DFT results

## β-Si3N4(0001) with 6.0 OH and 6.0 NH per nm², in which F has replaced 2.0 OH per nm², surface unit cell of 1.50 nm²
r2SCAN+rVV10 results
remark: the starting surface has a lower form
number of broken back bonds per cell: 0.0

## TiN(100) + 16.8 Br/nm² (adsorbed on the bare surface), surface unit cell of 0.71 nm²
r2SCAN+rVV10 results
remark: a rebuilt layer, which a real surface needn't reach; the slab may be too thin
number of broken back bonds per cell: 29

## clean Mo(100) surface after uptake of 30.3 F atoms/nm², surface unit cell of 0.79 nm²
r2SCAN+rVV10 results
remark: a rebuilt layer, which a real surface needn't reach; its electronic state is in doubt; r2SCAN+rVV10's magnetism here may be an artefact
number of broken back bonds per cell: 24

## hydroxylated α-Al2O3(0001), with 15.3 bridging OH per nm², after replacing 0.7 OH per nm² by Cl, 1.37 nm² cell
r2SCAN+rVV10 results
number of broken back bonds per cell: 0.0

## OH-terminated amorphous HfO2 (6.7 nm⁻² initially) after OH-to-F exchange of 6.7 nm⁻², surface unit cell of 1.20 nm²
r2SCAN+rVV10 results
remark: a rebuilt layer, which a real surface needn't reach; one patch of a glass that a learned potential made
number of broken back bonds per cell: 2

## initially clean AlN(10-10) with 1.1 adsorbed HBr molecules per nm², surface unit cell of 0.93 nm²
r2SCAN+rVV10 results
number of broken back bonds per cell: 0.0

## initially bare NiSi(010), in the setting Pnma, whose b is the shortest axis, after adsorbing 28.3 H per nm², 1.13 nm² cell
r2SCAN+rVV10 results
remark: a rebuilt layer, which a real surface needn't reach; the starting surface has a lower form
number of broken back bonds per cell: 14

## one-OH-one-H-per-dimer Si(100)-(2×1) with all OH on the same side of the row, after 2.5 nm⁻² of the OH is displaced by F, surface unit cell of 1.18 nm²
r2SCAN+rVV10 results
number of broken back bonds per cell: 0.0

## hydroxylated β-Ga2O3(010), with 5.8 terminal OH and 5.8 bridging OH per nm², after replacing 5.8 OH per nm² by Cl, 1.37 nm² cell
r2SCAN+rVV10 results
number of broken back bonds per cell: 0.0

## clean Ir(111) surface after uptake of 5.2 Cl atoms/nm², surface unit cell of 0.76 nm²
r2SCAN+rVV10 results
number of broken back bonds per cell: 0.0

## a rearranged form of amorphous SiO2 with free OH, after adsorbing 2.8 HCl per nm², 1.45 nm² cell
r2SCAN+rVV10 results
remark: a rebuilt layer, which a real surface needn't reach; one patch of a glass that a learned potential made
number of broken back bonds per cell: 3

## hydroxylated rutile SnO2(110), with 4.7 terminal OH and 4.7 bridging OH per nm², after adsorbing 4.7 HF per nm², surface unit cell of 1.29 nm²
r2SCAN+rVV10 results
remark: sensitive to the slab's thickness
number of broken back bonds per cell: 0.0